Calculated properties

InGaZnO4 (amorphous, quench rate = 3 K/ps), O atom (bonded to 2 In and 2 Zn; 2.64 Å from the defect) at an O vacancy holding one H (charge -1; as H on metal; the missing O was bonded to 3 In; nearest metals In at 1.6 Å, In at 2.1 Å, In at 2.2 Å, Ga at 2.9 Å and Ga at 3.5 Å) / LAK on r2SCAN geometries (remark: such values missed their lab check; a learned potential made the glass; metals trap two of the electrons, and in HSE06 such forms are almost never as stable as charge +1) / quadrupole coupling C_Q of ¹⁷O: 1.52 MHz